First-principles data

Formula  Symmetry  Case  Functional  Remark  CBM depth below vacuum [eV]
Rb2GeBr2I2  I4/mmm  (100) surface, 13.6 Å film  TM  -  3.51
tetragonal Ge1 Hg1 Te4 Tl2(100)  I-42m  8.3 Å thick film  AM05  -  3.88
Gd2S3-type Sc2O3(100)  Pnma  5.6 Å thick film  PBEsol  -  3.30
TeAsCl  P3m1  sheet, 1 layer  HISS  doubtful  3.29
NbO2I  -  sheet  PBEsol  -  4.85
O′3-type Na3SbCo2O6(010)  -  13.6 Å thick film  HISS  -  1.54
VSCl  C2/m  sheet, 2 layers  HSE06+D3(BJ)  doubtful: this k-mesh is coarse for a metal  5.01
B2PSb  R3m  (11-20) surface, 10.4 Å film  HSE06  -  4.39